Calculated properties

W2S3Se (space group P21/m), sheet, 2 layers; vdW-DF-cx; electron affinity χ 3.7 eV